Calculated properties

Compound, Space group, Method, Formation energy [eV/atom], observed
TlCaSr, Pnma, r²SCAN, -0.43, -
PtS, P42/m, r²SCAN, -0.51, "PtS (tetragonal, P42/mmc): formation enthalpy = -82 kJ/mol"
Mn2MgSb2, P-3m1, r²SCAN, -0.27, -
PrSbTe, P4/nmm, r²SCAN, -1.38, -
DyTiFe5Co6, Imm2, r²SCAN, -0.11, -
In2GaSn, P4/mmm, r2SCAN+rVV10, 0.10, -
α-strontium aluminate, -, r2SCAN+rVV10, -3.36, formation enthalpy = -2340.5 kJ/mol (298 K)
lithium niobite (LiNbO2), -, vdW-DF3-opt2, -2.60, -